Within r2SCAN+rVV10, one W atom on free-standing pristine monolayer 1T-PtS2 (where it lands) is found to have a Bader charge on the W atom of 1.69 e, a μ_W (Hirshfeld) of 0.83 μ_B, a spin moment of the whole cell (N↑ − N↓) of 2 μ_B, a d_min(W–S) of 2.26 Å and a d_min(W–Pt) of 2.51 Å.
Within r2SCAN on r2SCAN+rVV10 geometries, a surface W atom (bonded to 10 W, and to O and Mo of the adsorbate; 0.1 Å above the adsorbate-free surface's top heavy atom) beside the adsorbed product of the step MoO2Cl2 → MoOCl2* + O* on bare W(110) (coverage 0.88 per nm²) (remark: the product may have lower forms) is found to have a Bader effective charge of tungsten in the ground state of 0.37 e and a Bader atomic charge q(W) in the core-hole final state, hole charge counted of -0.20 e.
W/1H-NbS2 monolayer with one upper-face S monovacancy (one W atom, no substrate) (where the adatom comes to rest after approaching the upper face) was studied in rev-vdW-DF2, where its Bader charge on the W atom equals 0.42 e, its μ_W (Hirshfeld) equals 0.00 μ_B, its spin moment of the whole cell (N↑ − N↓) equals 0 μ_B, its d_min(W–S) equals 2.33 Å and its d_min(W–Nb) equals 2.50 Å.
The W interstitial (W_i) in HfN (hafnium nitride) (space group Fm-3m) was studied in DFT (r2SCAN), where its Bader charge on W equals 0.26 e, its μ(W) equals 0.0 μ_B, its relaxation volume equals 27.6 Å^3, its d_min(W-N) equals 2.03 Å and its d_min(W-Hf) equals 2.28 Å.
A W atom (bonded to 2 O at 2.10 to 2.33 Å and 8 W at 2.70 to 3.29 Å; in the electrode's outer plane) in a stack of pair of W(110) electrodes separated by amorphous HfO2 was studied in DFT (r2SCAN) (remark: one small model of the interface; the stack has a lower, rebuilt form), where its Bader atomic charge Q_B(W) in the electronic ground state equals 0.52 e.
Within DFT (r2SCAN), interstitial W in amorphous Ta4N (relaxed from the largest voids, site-averaged) (remark: a learned potential made the glass) is found to have a net Bader charge on W in the relaxed resting position of -0.82 e, a Bader volume of W at its equilibrium site of 19.9 Å^3, a W magmom, relaxed site of 0.0 μ_B and a minimum interatomic distance to W at its resting site of 2.40 Å.
W diffusing by the vacancy mechanism in NiSi (nickel monosilicide) (space group Pnma) (Ni-site species + V_Ni pair, cell setting with b < a < c) was studied in DFT (r2SCAN), where its Q_B(W, TS) from Bader charge analysis equals 0.23 e, its W magnetic moment at the saddle point equals 0.0 μ_B, its transition-state relaxation volume equals 2.8 Å^3, its shortest W-Si interatomic distance at the saddle point equals 2.35 Å and its shortest W-Ni interatomic distance at the saddle point equals 2.79 Å.
Within r2SCAN on r2SCAN+rVV10 geometries, a W atom (in C8H19N2OW; bonded to 2 N and O, and to O of the surface) of the adsorbed product of the step O-W(NtBu)2(NMe2)* + H2O → O-W(NtBu)2(OH)* + HNMe2 (earlier: W(NtBu)2(NMe2)2 binds at O-H and loses NMe2 as HNMe2) on α-cristobalite SiO2 (101) with silanol number α_OH = 4.9 nm⁻² (single silanols) (adsorbate coverage of 0.61 per nm²) (remark: the product may have lower forms) is found to have a Bader effective charge of tungsten in the ground state of 2.56 e, a Bader atomic charge q(W) in the core-hole final state, hole charge counted of 2.36 e and an increase in the adsorbate's Bader electron population with the core hole (an overestimate of the charge transfer) of 0.22.
WSi2 (tungsten disilicide) (space group I4/mmm) (C11b-type structure) was studied in DFT (r2SCAN), where its Bader charge of W (on the site beside 10 Si) equals 0.05 e and its Bader charge of Si (on the site beside 5 Si and 5 W) equals -0.03 e.
Ti on W's site in 2H-WSe2 (space group P63/mmc) (2H polytype, at the measured lattice, charge 0, atom: W with 6 Se at 2.51 to 2.53 Å, 3.3 Å from the defect) was studied in DFT (r2SCAN) (remark: the ground state's spin is unsure), where its ground-state partial charge on tungsten from Bader analysis equals 1.09 e and its W Bader charge variation ΔQ with respect to the perfect lattice equals 0.01 e.
Within DFT (r2SCAN), an extra W atom in amorphous Hf41Si11N48 (relaxed from the largest voids, mean over sites) (remark: a learned potential made the glass) is found to have a net Bader charge on W in the relaxed resting position of 0.50 e, a Bader volume of W at its equilibrium site of 18.2 Å^3, a W magmom, relaxed site of 0.0 μ_B and a minimum interatomic distance to W at its resting site of 2.10 Å.
Within r2SCAN on r2SCAN+rVV10 geometries, a W atom (in F5W; bonded to 5 F, and to 2 Mo of the surface) of the adsorbed product of the step WF6 → WF5* + F* on Mo(110) (clean surface) (adsorbate coverage of 0.89 per nm²) (remark: the product may have lower forms) is found to have a Bader effective charge of tungsten in the ground state of 2.03 e, a Bader atomic charge q(W) in the core-hole final state, hole charge counted of 1.60 e and an increase in the adsorbate's Bader electron population with the core hole (an overestimate of the charge transfer) of 1.32.
The complex formed by C on the S site and C on the S site (CS–CS) in 2H-tungsten disulfide (space group P63/mmc) (2H polytype, at the measured lattice, charge 0, atom: W with 2 C at 2.03 Å and 4 S at 2.40 Å, 2.0 Å from the defect) was studied in DFT (r2SCAN), where its ground-state partial charge on tungsten from Bader analysis equals 1.55 e and its W Bader charge variation ΔQ with respect to the perfect lattice equals 0.17 e.
one W adatom on free-standing monolayer 1H-MoS2 with two S vacancies, one per face at the closest possible separation, under 6% biaxial tensile strain (at its landing site) was studied in r2SCAN+rVV10, where its Bader charge on the W atom equals 0.14 e, its μ_W (Hirshfeld) equals 0.33 μ_B, its spin moment of the whole cell (N↑ − N↓) equals 2 μ_B and its d_min(W–Mo) equals 2.47 Å.
Within DFT (r2SCAN), migration of the W interstitial in TiTaN2 (space group I41/amd) (atomically ordered alloy) is found to have a net atomic charge of W from Bader analysis, lowest-energy state of 0.42 e, a W magnetic moment in the lowest-energy configuration of 0.0 μ_B, a defect-induced volume change upon relaxation, lowest-energy state of 25.9 Å^3, a minimum W-N distance in the ground state of 2.00 Å, a minimum W-Ti distance in the ground state of 2.26 Å and a minimum W-Ta distance in the ground state of 2.55 Å.
Within DFT (r2SCAN), substitutional W on the Ag site at the maximum of the generalized stacking fault energy (GSFE) curve for 1/6[11-2] slip on the (111) plane in Ag (silver) (space group Fm-3m) is found to have a Bader charge on W at the site closest to the fault plane of 0.58 e, a d_NN(W), site closest to fault plane of 2.828 Å, a Bader charge of W far from the fault of 0.59 e, a d_NN(W) far from the fault of 2.889 Å and a defect relaxation volume away from the fault, in the bulk-like region of -0.6 Å^3.